Computed values

crystal  symmetry  case  theory  remark  result
alpha-Al2O3  R-3c  Pt migration by the interstitial mechanism, path: the lowest for long-range travel, charge +2  HSE06  a change of spin could lower the barrier; a rival form or path lies close; not checked against measurements  ΔV_m (> 0 if the migration barrier rises under compression) 6.5 Å3
cubic Sc2O3  Ia-3  H migration by the interstitial mechanism, path: the lowest for long-range travel, charge -1  r2SCAN  a rival form or path lies close; not checked against measurements  ΔV_m (> 0 if the migration barrier rises under compression) 1.4 Å3; lowest slope of migration energy vs. tensile biaxial strain in the (001) plane among hop orientations -48 meV/%; strain derivative of the migration barrier for biaxial strain in the (001) plane (tensile positive), maximum over orientations 37 meV/%; lower limit over orientations of the slope of hopping barrier versus tensile strain, uniaxial loading along [110] -64 meV/%; max. dE_m/dε over orientations (uniaxial stress ∥ [110], tensile ε > 0) 40 meV/%
Ag  -  diffusion of Ag-site Mn via Ag vacancies, path: the lowest for long-range travel  PBEsol  a rival form or path lies close; this method missed its lab check  ΔV_m (> 0 if the migration barrier rises under compression) 3.1 Å3; lowest slope of migration energy vs. tensile biaxial strain in the (111) plane among hop orientations -33 meV/%; strain derivative of the migration barrier for biaxial strain in the (111) plane (tensile positive), maximum over orientations -18 meV/%; lower limit over orientations of the slope of hopping barrier versus tensile strain, uniaxial loading along [100] -55 meV/%; max. dE_m/dε over orientations (uniaxial stress ∥ [100], tensile ε > 0) 22 meV/%
rhombohedral LaAlO3  R-3c  Cr migration by the interstitial mechanism, path: the lowest for long-range travel, charge +2  PBEsol  rough, as the host's stress is far from linear; a rival form or path lies close; not checked against measurements  ΔV_m (> 0 if the migration barrier rises under compression) 4.6 Å3